Calculated properties

compound	symmetry	system	functional	remark	energy relative to the CsCl type structure [meV/atom]
fct CoPt	-	-	WC	doubtful: it includes the strain energy of another functional's geometry	-188.1
NbRu	Cmmm, orthorhombic	-	r²SCAN	doubtful: it includes the strain energy of another functional's geometry	104.3
NaBr	P6₃/mmc, hexagonal	started as P-62m	r²SCAN	-	-94.67
LiAu	R-3m, rhombohedral	-	PW91	doubtful: it includes the strain energy of another functional's geometry	139.5
rock salt TlCl	Fm-3m, cubic	-	GGA-PBE	-	-46.42